DFT results

1. diamond cubic Si (Fd-3m, no. 227), Mn at a substitutional site (Mn_Si), charge q = 0, 2S = 3, n_def = 1×10²⁰ cm⁻³, T = 300 K, BTE-RTA: r²SCAN + T-matrix and Boltzmann transport (remark: this method missed its lab check; leaves out scattering by the defect's spin or reorientation; rough, as its electronic state depends on the k-points; sensitive to a small gap between the defect's levels) frequency up to which the spectral thermal conductivity integrates to 50% of κ_lat 4.6 THz, mean free path below which phonons carry 50% of the heat 49 nm